DFT results

| formula | symmetry | case | method | remark | net spin magnetisation per cell [μ_B] | maximum spin magnetic moment on a single atom [μ_B] |
|---|---|---|---|---|---|---|
| CdCN2 | R-3m | Ti incorporated on the Cd sublattice (Ti_Cd), 1 in 16 | r2SCAN | - | 2 | 1.332 |
| Zr3S4Se2 | P-3m1 | neutral Zr vacancy (V_Zr) (next to 6 S), 36-atom cell | r2SCAN+D3(BJ) | doubtful: the moment doesn't fit the electron count, so bands are partly filled on this k-mesh | 2.998 | 0.442 |